Calculations on GaB<sub>2</sub>N<sub>2</sub>P (No. 119) (under biaxial strain of +2.4% in the (001) plane) with HSE06@PBE yield a calculated band-gap energy of 1.83 eV.